First-principles data

When SrCa$_{2}$(PO$_{4}$)$_{2}$ in #148 is calculated with HSE06 (remark: without LO-TO splitting), the maximum zone-center phonon frequency (no LO-TO splitting) is 1086 1/cm.
When Sr3Cu2O4Cl2 in I4/mmm is calculated with r²SCAN (remark: without LO-TO splitting), the maximum zone-center phonon frequency (no LO-TO splitting) is 510 1/cm.